compound  symmetry  system  functional  remark  result
AgSr₂F₆  P1̄  -  DFT-r2SCAN  -  electron effective mass 30.00 mₑ
fergusonite NbLuO₄  C2/c  Nb-on-Lu antisite defect, under the most favorable growth conditions for the defect  r2SCAN with HSE06 band edges  further charges may be stable  formation energy at the VBM for charge state +1 -3.00 eV; formation energy at the VBM for charge state 0 1.17 eV